Simulation summary

Q: What does HSE03 give for the strontium zirconium titanium oxide Sr₂ZrTiO₆ [No. 87] (remark: doubtful: it includes the strain energy of another functional's geometry)?
A: The energy of mixing from SrTiO3 and SrZrO3 in the I4/mcm structure is 7.777 meV/atom.